amorphous InGaZnO4 with 6.9 OH per nm², band of the bend of OH bonded to Ga (the lower in wavenumber of 2 such; one mode per cell) at the reacting site after the step O-H* + AlMe3 → O-AlMe2* + CH4, 1.2 nm² cell; r2SCAN+rVV10 (remark: such values missed their lab check in r2SCAN+rVV10; one small patch, and a learned potential made the glass; the product may have lower forms); band position (harmonic approximation): 854 cm⁻¹; harmonic wavenumber after deuteration (H → D): 622 cm⁻¹
bare Ir(111), band of the skeletal bend at N bonded to two C and two Ir (mixed with the skeletal bend at Ir bonded to 9 Ir and N; the 3rd highest in wavenumber of 3 such; one mode per cell) at the reacting site before the step SiMe3* → SiMe2* + Me* (earlier: SiMe3(NMe2) dissociates at its bond to NMe2), 1.0 nm² cell; rev-vdW-DF2 (remark: such values missed their lab check in r2SCAN+rVV10); band position (harmonic approximation): 322 cm⁻¹
α-cristobalite SiO<sub>2</sub>(101) surface with 4.9 single silanol groups per nm², band of the O-H stretch of weakly hydrogen-bonded OH bonded to Si (the lower in wavenumber of 2 such; one mode per cell) at the reacting site after the step Mg-O-H* + HfCl4 → Mg-O-HfCl3* + HCl (earlier: MgCp2 binds at O-H and loses Cp as CpH, then H2O replaces the grafted group's Cp with OH, releasing CpH), 1.6 nm² surface cell; r2SCAN+rVV10 (remark: such values missed their lab check in r2SCAN+rVV10; the product may have lower forms); band position (harmonic approximation): 3683 cm⁻¹; harmonic wavenumber after deuteration (H → D): 2682 cm⁻¹
AlN(10-10), with one NH2 on each top Al and one H on each top N, band of the Al-N stretch of NH2 bonded to Al (mixed with the rock of NH2 bonded to Al; motion of the slab's own bonds; 5 modes per cell) at the reacting site after the step N-H* + MoO2Cl2 → N-MoO2Cl* + HCl, 0.9 nm² cell; DFT (PBEsol) (remark: the product may have lower forms); harmonic vibrational frequency (intensity-weighted average): 722 cm⁻¹
clean Mo(110), band of the symmetric C-H stretch of CH3 bonded to Al (one mode per cell) at the reacting site after the step AlHMe2 → AlMe2* + H*, 1.1 nm² surface cell; r2SCAN+rVV10 (remark: such values missed their lab check in r2SCAN+rVV10; the product may have lower forms); band position (harmonic approximation): 2998 cm⁻¹; anharmonic frequency (Morse estimate): 2869 cm⁻¹; harmonic wavenumber after deuteration (H → D): 2151 cm⁻¹
aminated monoclinic HfO2(001), with 3.8 bridging NH2 and 3.8 bridging OH per nm², band of the rock of CH3 bonded to Si (the highest in wavenumber of 3 such; 3 modes per cell) at the reacting site after the step N-H* + SiMe3(NMe2) → N-SiMe3* + HNMe2, 1.1 nm² cell; r2SCAN+rVV10 (remark: such values missed their lab check in r2SCAN+rVV10; the product may have lower forms); harmonic vibrational frequency (intensity-weighted average): 880 cm⁻¹; harmonic wavenumber after deuteration (H → D): 776 cm⁻¹
otherwise H-passivated (110) surface of Si, band of the Ge-H stretch of GeH3 bonded to Ge (one mode per cell) at the reacting site after the step Ge2H6(g) → GeH3* + GeH3* (at two bonded surface atoms (bare Si and bare Ge)), 1.3 nm² surface cell; rev-vdW-DF2 (remark: the product may have lower forms); band position (harmonic approximation): 2092 cm⁻¹
β-Si3N4(0001) with 6.0 NH2 and 6.0 NH per nm², band of the rock of NH2 bonded to Si (mixed with the Si-N stretch of NH2 bonded to Si; motion of the slab's own bonds; the lower in wavenumber of 2 such; one mode per cell) at the reacting site after the step N-H* + N-Hf(NH2)3* → (N)2Hf(NH2)2* + NH3 (earlier: HfCl4 binds at N-H and loses Cl as HCl, then NH3 replaces the grafted group's Cl with NH2, releasing HCl (three times)), 1.5 nm² cell; DFT (PBEsol) (remark: such values missed their lab check in r2SCAN+rVV10; the product may have lower forms; less sure, as it couples to atoms that were held); band position (harmonic approximation): 871 cm⁻¹
bare hexagonal La<sub>2</sub>O<sub>3</sub>(0001), band of the Hf-Cl stretch of Cl bonded to Hf (mixed with the La-O stretch of O bonded to Hf and two La; one mode per cell) at the reacting site after the step HfCl4 → HfCl3* + Cl*, 1.2 nm² surface cell; DFT (PBEsol) (remark: such values missed their lab check in r2SCAN+rVV10; other bonds also changed, which the equation doesn't show; the product may have lower forms); band position (harmonic approximation): 359 cm⁻¹
Al<sub>2</sub>O<sub>3</sub>(0001) (α phase, bare surface), band of the antisymmetric C-H stretch of CH3 bonded to Si (5 modes per cell) at the reacting site after the step SiMe3Cl → SiMe3* + Cl*, 1.4 nm² surface cell; rev-vdW-DF2 (remark: such values missed their lab check in r2SCAN+rVV10; other bonds also changed, which the equation doesn't show; the product may have lower forms); harmonic vibrational frequency (intensity-weighted average): 3025 cm⁻¹
bare Rh(111), band of the Si-H stretch of SiH bonded to three Rh (one mode per cell) at the reacting site after the step SiH2Cl* → SiH2* + Cl* (earlier: SiH2Cl2 dissociates at its bond to Cl), 1.0 nm² cell; DFT (PBEsol) (remark: such values missed their lab check in r2SCAN+rVV10; the product may have lower forms); band position (harmonic approximation): 2092 cm⁻¹
bare Ru(0001), band of the antisymmetric W-F stretch of F bonded to Ru and W (one mode per cell) at the reacting site after the step WF5* → WF4* + F* (earlier: WF6 dissociates at its bond to F), 1.0 nm² cell; r2SCAN+rVV10 (remark: such values missed their lab check in r2SCAN+rVV10; the product may have lower forms); band position (harmonic approximation): 515 cm⁻¹